{"compound": "oxygen vacancy close to the Si(001)–SiO2 interface in structural model 3", "system": "z = 2.7 Å into a-SiO2 (z = 0 at interface 1), bonding neighbors: 2 Si", "method": "DFT (r2SCAN)", "remark": "one site in one model; one charge is only metastable; the same calculation in HSE06 missed its lab check", "thermodynamic transition level ε(+1/0) relative to the Si valence band maximum [eV]": -3.47}
{"compound": "H interstitial near the Si4O5N2–Si(001) interface", "system": "0.5 Å into Si, measured from interface 2, 1 N bonds (q = +1), 1 Si bonds (q = -1)", "method": "HISS", "remark": "one site in one model; a metastable level in HSE06; the same calculation in HSE06 missed its lab check", "thermodynamic transition level ε(0/-1) relative to the Si valence band maximum [eV]": 1.01}
{"compound": "N vacancy close to the Si(001)/Si2N2O interface", "system": "z = 3.2 Å into a-Si2N2O (z = 0 at interface 2), bonding neighbors: 3 Si", "method": "DFT (r2SCAN)", "remark": "one site in one model; one charge is only metastable; the same calculation in HSE06 missed its lab check", "thermodynamic transition level ε(+1/0) relative to the Si valence band maximum [eV]": 0.80}
{"compound": "HfO2/SiO2 on Si(110)", "system": "Si dangling bond (backed by three Si, a centre of the Pb family) near the interface, 0.9 Å into the Si from interface 1, the upper (110) face of Si against SiO2", "method": "TASK", "remark": "one site in one model; the same calculation in HSE06 failed its lab check", "thermodynamic transition level ε(+1/0) relative to the Si valence band maximum [eV]": 0.13}
{"compound": "an N vacancy near the interface of Si3N4 on Si(001)", "system": "0.2 Å into the amorphous Si3N4 from interface 2, at a site bonded to 3 Si", "method": "HISS", "remark": "one site in one model; a nearby site is lower; a lower state of another sort isn't counted; the same calculation in HSE06 missed its lab check", "thermodynamic transition level ε(+3/+1) relative to the Si valence band maximum [eV]": 0.17, "thermodynamic transition level ε(+1/0) relative to the Si valence band maximum [eV]": 0.84}
{"compound": "O vacancy close to the Si(001)/HfO2 interface", "system": "depth 2.7 Å in a-HfO2 from interface 1, top Si(001) face/HfO2, site bound to 3 Hf", "method": "HISS", "remark": "one site in one model; one charge is only metastable; the same calculation in HSE06 missed its lab check", "thermodynamic transition level ε(+1/0) relative to the Si valence band maximum [eV]": 1.54}
{"compound": "an O vacancy near the interface of Hf0.5Zr0.5O2/SiO2 on Si(001)", "system": "2.3 Å into the amorphous SiO2 from interface 3, the second interface of SiO2 with Hf0.5Zr0.5O2, at a site bonded to 2 Si", "method": "TASK", "remark": "one site in one model; one charge is only metastable; includes a wider rearrangement of the stack; not converged with the cell's size; the same calculation in HSE06 missed its lab check", "thermodynamic transition level ε(+2/0) relative to the Si valence band maximum [eV]": -0.68}